{"formula": "clean (1-102)-oriented α-Al2O3 surface", "case": "surface Al atom (bonded to 6 O; 1.7 Å below the surface's top heavy atom; one of 10 alike)", "xc": "PBEsol ΔSCF on r²SCAN+rVV10 geometries", "ΔE_B(Al 2p3/2) relative to the substrate line [eV]": 0.20}